Calculated properties

Within HSEsol, ordered Ba0.5Sr0.5Zr0.5Ti0.5O3 (Pmmm, orthorhombic) (remark: doubtful: it includes the strain energy of another functional's geometry) is found to have an excess enthalpy over a mechanical mixture of P4/mmm Ba2ZrTiO6 and P4/mmm Sr2ZrTiO6 of 2.083 meV atom⁻¹.